| Formula | System | Functional | Remark | Harmonic wavenumber [cm-1] |
|---|---|---|---|---|
| OH-terminated α-cristobalite SiO2(101) with 4.9 single Si-OH groups per nm² | band of the torsion of OH bonded to Si (one mode per cell) at the reacting site before the step O-HfBr3* + NH3 → O-HfBr2(NH2)* + HBr (earlier: HfBr4 binds at O-H and loses Br as HBr), cell area 1.6 nm² | HSE06-D3(BJ) | such values missed their lab check in r2SCAN+rVV10 | 488 |